1. triclinic Rb₂KTaSe₄ (P-1): r2SCAN calculated band gap 2.61 eV